Computed values

Calculations on Ti3VO8 (space group Cm) with DFT (r2SCAN) (remark: doubtful: it includes the strain energy of another functional's geometry) yield a ΔE_mix vs. C2/m VO₂ and C2/m TiO₂ of 26.16 meV/atom.

Calculations on V₃TiO₈ (space group Cm) with PET-OMat-S (machine-learned potential) yield a ΔE_mix vs. C2/m VO₂ and C2/m TiO₂ of 6.736 meV/atom.

Calculations on VTiO₄ (space group Cm) with PET-OMat-S (machine-learned potential) yield a ΔE_mix vs. C2/m VO₂ and C2/m TiO₂ of 3.286 meV/atom.